Within HSE06 on r²SCAN geometries, an O atom (bonded to 1 In and 2 Ga; 2.86 Å from the defect) at an O vacancy holding one H (charge -1; as H on metal; the missing O was bonded to 3 In and 1 Ga; nearest metals Zn at 1.4 Å, In at 1.8 Å, In at 2.3 Å, Ga at 3.0 Å and Ga at 3.5 Å) in low-density amorphous InGaZnO₄ (5.53 g/cm³) (remark: such values missed their lab check; a learned potential made the glass; metals trap two of the electrons, and in HSE06 such forms are almost never as stable as charge +1; includes a lasting rearrangement of the glass) is found to have a ¹⁷O NMR quadrupolar coupling parameter C_Q of 3.71 MHz.